Q: What does HSE06-D3(BJ)//r2SCAN+rVV10 give for the etch step (*Si)3SiF + NH3(g) → (*Si)3Si(NH2) + HF(g) (NH3 replacing F) on Si(111), with one F on each top Si atom (1.15 nm² cell) (remark: not checked against measurements)?
A: The reactant adsorption energy (negative if bound) is -0.33 eV, the ΔE (separated reactants → separated products) is 0.42 eV, the ΔE_rxn from isolated reactants to adsorbed products (before desorption) is 0.16 eV and the energy required to desorb the volatile reaction product is 0.26 eV.

Task: estimate the r2SCAN+rVV10 result for the etch step (*O)2SiF(OH) + HCl(g) → (*O)SiClF(OH) + *OH (HCl breaking the Si-O back bond) on amorphous SiO2 (4.1 OH/nm²) (at a site where one Si atom starts bonded to F at 1.59, O at 1.59, O at 1.61, O at 1.63 Å, 1.45 nm² cell) (remark: not checked against measurements; one patch of a glass that a learned potential made; one site of one small amorphous model; the reference surface relaxed to a lower form; the surface is metastable, as it has a lower form).
Answer: adsorption energy before reaction (negative if bound) -0.51 eV, reaction energy relative to the separated reactants 0.31 eV and reaction energy ΔE = E(product) − E(separated reactants), most favorable site found -0.13 eV

Q: What does RPBE//r2SCAN+rVV10 give for the reaction SiH2Cl2(g) → SiHCl2* + H* (dissociative adsorption) at the two atoms of one dimer (bare Ge and bare Ge) on clean Si0.75Ge0.25(001)-(2×1) at the in-plane lattice constant of Si (−1.0% strain) (2.36 nm² cell) (remark: not checked against measurements; one random arrangement of the alloy)?
A: The adsorption energy before reaction (negative if bound) is 0.17 eV and the reaction energy from separated reactants to product is -0.78 eV.

Task: estimate the RPBE//r2SCAN+rVV10 result for the reaction Si2H6(g) + H* → Si2H5* + H2(g) (exchange with a surface group; the molecule's Si atom gives one of its own H atoms to the leaving group, and takes the surface's) at a surface Ge atom next to Si on H/Si(001)-(2×1) (2.36 nm² cell) (remark: not checked against measurements).
Answer: adsorption energy before reaction (negative if bound) 0.39 eV, ΔE_rxn from the separated reactants to the separated products 0.05 eV, energy of reaction from isolated reactants to adsorbed products, before any product desorbs 0.11 eV and E_des (product) -0.07 eV

Task: estimate the r2SCAN+rVV10 result for the etch step (*N)2(*NH)Si(NH2) + HF(g) → (*N)2SiF(NH2)···*NH2 (HF adding across the Si-N back bond (to *NH), with a neighbouring group of the surface as the proton's relay) on β-Si3N4(0001) with surface densities of 6.0 NH2/nm² and 6.0 NH/nm² (1.50 nm² cell) (remark: not checked against measurements).
Answer: adsorption energy before reaction (negative if bound) -0.80 eV and reaction energy relative to the separated reactants 0.22 eV

Task: estimate the RPBE//r2SCAN+rVV10 result for the reaction SiH3(g) + H* → SiH4(g) (abstraction by a radical) at a surface Si atom on hydrogen-terminated 4H-SiC(0001) surface (0.98 nm² cell) (remark: not checked against measurements).
Answer: adsorption energy before reaction (negative if bound) 0.06 eV, ΔE_rxn from the separated reactants to the separated products -0.17 eV, energy of reaction from isolated reactants to adsorbed products, before any product desorbs -0.12 eV and E_des (product) -0.05 eV

Q: What does HSE06-D3(BJ)//r2SCAN+rVV10 give for the reaction O-H* + Ta(NMe2)5 → O-Ta(NMe2)4* + HNMe2 (first ligand exchange) on hydroxylated m-HfO2(-111), OH_t = 2.3 nm⁻² and OH_br = 2.3 nm⁻² (t = terminal, br = bridging) (1.31 nm² cell) (remark: not checked against measurements)?
A: The adsorption energy before reaction (negative if bound) is -1.71 eV, the ΔE_rxn from the separated reactants to the separated products is -1.37 eV, the reaction energy ΔE, separated reactants → separated products, at the most favorable site found is -2.57 eV, the energy of reaction from isolated reactants to adsorbed products, before any product desorbs is -2.18 eV and the E_des (product) is 0.81 eV.

Q: What does r2SCAN+rVV10 give for the reaction SbH3(g) → SbH2* + H* (dissociative adsorption) at neighbouring atoms of two dimers in one row (bare Ge and bare Ge) on clean Ge(001)-2×1 (2.56 nm² cell) (remark: not checked against measurements)?
A: The adsorption energy before reaction (negative if bound) is -0.83 eV and the reaction energy from separated reactants to product is -1.75 eV.